Simulation summary

## Ca2 La1 N1 Sn1 (space group P4/mmm, no. 123)
DFT (r2SCAN) results
theoretical SOC-corrected band gap: 0.00 eV

## La4 Mg1 Pd1 (space group F-43m, no. 216)
DFT (r2SCAN) results
number of interstitial electrons per formula unit: 0.03

## Al1 La1 Mg1 (space group P-62m, no. 189)
DFT (r2SCAN) results
reflectivity for light of wavelength 450 nm: 62 %
reflectivity for light of wavelength 550 nm: 63 %
reflectivity for light of wavelength 633 nm: 65 %
reflectivity for light of wavelength 650 nm: 65 %

## Cr1 Na2 Np1 O6 (space group P2$_1$/c, no. 14)
DFT (r2SCAN) results
net spin moment: 0.3 μ_B/atom